ruthenium (Ru) (P63/mmc, no. 194), Cl-O complex (off-center substitutional Cl at the Ru site, interstitial O), 96-site cell, pair separation 3.02 Å, no common host neighbours, Cl with 3 and O with 4 Ru neighbours / RPBE on rescaled r²SCAN geometries (remark: not checked against measurements; may include binding to the vacancy beside Cl; the interaction reaches far, so further shells and periodic images may matter) / E_bind (> 0 attractive, < 0 repulsive): 0.273 eV